Simulation summary

When a (110) slab of GaNbPd (I4mm) (8.2 Å film) is calculated with PBEsol, the calculated bandgap is 0.00 eV.

We ran r2SCAN on neutral V_{Ga} (site 1 of 2) in AlBGa2P4 (P3m1) (32-atom cell) and found that its average nearest-neighbor outward relaxation at the defect site is -0.123 Å and its maximum host-atom displacement is 0.193 Å.

We ran LDA on a two-dimensional (2D) nanosheet of MoSeTe (Pnnm) (1 layer) and found that its E_vac − E_CBM is 3.99 eV.

We ran HSE06 on IrSnY (Pnma) and found that its calculated bandgap is 0.00 eV.

When neutral Al_{Ag} in AgAl4Cu2Ir (P3m1) (32-atom cell, from the pure elements) is calculated with HSE06 (remark: doubtful: it includes the strain energy of another functional's geometry), the ΔEf is -0.16 eV.

When a neutral Pt vacancy in MgPtCu4 (F-43m) (24-atom cell, from the pure elements) is calculated with BEEF-vdW, the ΔEf is 2.06 eV.

When CZr3 (R-3m) is calculated with r2SCAN, the formation energy from the elements is -0.51 eV/atom.

We ran HSE06 on Mg substituting for Sc (11-fold site) in Sc5Ga2Si (Fmmm) (1 in 20) and found that its density of states within about 0.4 eV of the Fermi energy is 0.634 states/eV per atom.